DFT results

cubic Ba2ZrHfO6 (Fm-3m, #225) was studied in r2SCAN, where its conduction-band effective mass equals 0.51 m0.
tetragonal KNbO3 (potassium niobate) (P4mm, #99) (-2.25% uniaxial strain along [110], other dimensions held) was studied in r2SCAN+D3(BJ)-ATM (remark: doubtful), where its conduction-band effective mass equals 0.43 m0.
trigonal AlYO3 (P3m1, #156) was studied in PBE, where its conduction-band effective mass equals 0.39 m0.
monoclinic SrGa2As2 (P2_1/c, #14) (-2% biaxial strain in the (001) plane) was studied in TASK, where its conduction-band effective mass equals 0.35 m0.
rhombohedral Cd2Zn5O7 (R3m, #160) was studied in mBJ, where its conduction-band effective mass equals 0.33 m0.
Within PBE, Ag5Ti2F13 (C2/m) (remark: doubtful) is found to have a conduction-band effective mass of 3.30 m0.
Within r2SCAN, tetragonal PbSi4C5 (I-4m2, #119) is found to have a conduction-band effective mass of 0.32 m0.
orthorhombic Zr11VO24 (Pmm2, #25) (+3% biaxial strain in the (001) plane, other dimensions held) was studied in PBE (remark: doubtful: the gap is so narrow that the bands may be inverted), where its conduction-band effective mass equals 3.06 m0.
Al4PAsSb2 (Cm) (on the lattice of Ga4PAsSb2) was studied in PBEsol, where its conduction-band effective mass equals 0.33 m0.
Within PBE+D3(BJ), In2TeSe (Cm) (remark: doubtful: the gap is so narrow that the bands may be inverted) is found to have a conduction-band effective mass of 0.06 m0.
tetragonal Cu2CdTiTe4 (I-42m, #121) (+1% uniaxial strain along [110], other dimensions held) was studied in PBE (remark: doubtful: the gap is so narrow that the bands may be inverted), where its conduction-band effective mass equals 0.76 m0.
SrPbTiSnO6 (Pmm2) (+3% biaxial strain in the (001) plane, other dimensions held) was studied in LDA (remark: doubtful), where its conduction-band effective mass equals 0.77 m0.
Within PBEsol, NbVO5 (Cm) is found to have a conduction-band effective mass of 1.22 m0.
rock-salt lead selenide was studied in PBEsol (remark: doubtful: the gap is so narrow that the bands may be inverted), where its conduction-band effective mass equals 0.11 m0. Experimentally, PbSe (Fm-3m) has an electron mass of 0.3 m_e (NaCl type, 300 K, density-of-states).
A 2D sheet of Sn2SSe3 was studied in r2SCAN+rVV10 (remark: doubtful), where its conduction-band effective mass equals 0.34 m0.
orthorhombic Mg2Cd2SSeTe2 (Pmm2, #25) was studied in PBE, where its conduction-band effective mass equals 0.14 m0.
GaSBr (Pmmn) was studied in rev-vdW-DF2 (remark: doubtful), where its conduction-band effective mass equals 0.64 m0.
Within LDA (VWN), 1T-SnSSe (-1.5% biaxial strain in the (0001) plane) is found to have a conduction-band effective mass of 0.30 m0.
Within GLLB-SC, orthorhombic BeBrCl (Ima2, #46) (+2% uniaxial strain along [001]) is found to have a conduction-band effective mass of 0.52 m0.
wurtzite ZnO (P63mc) (on the lattice of MgO) was studied in PBEsol, where its conduction-band effective mass equals 0.14 m0. Experiment gives unstrained ZnO (P63mc) an electron mass of 0.28 m_e (density-of-states).
Within GFN1-xTB (tight binding), rhombohedral ZrSi4C5 (R3m, #160) is found to have a conduction-band effective mass of 2.20 m0.
monoclinic Sc3AlO6 (Cm, #8) (-0.8% uniaxial strain along [010]) was studied in PBE, where its conduction-band effective mass equals 1.62 m0.
monoclinic Hg2SO4 (mercury(I) sulfate) (P2/c, #13) (-3% biaxial strain in the (001) plane, other dimensions held) was studied in vdW-DF2, where its conduction-band effective mass equals 0.33 m0.
Within PBE, rhombohedral LaGaSc2O6 (R3, #146) (-3.6% biaxial strain in the (10-10) plane, other dimensions held) (remark: doubtful) is found to have a conduction-band effective mass of 2.57 m0.